{"formula": "film of ZnGeAs2 (110) on BeTe (110)", "xc": "r2SCAN+rVV10", "interfacial work of separation [J/m²]": 1.34, "minimum distance across the interface [Å]": 2.21, "potential step due to the interface dipole [eV]": 0.17}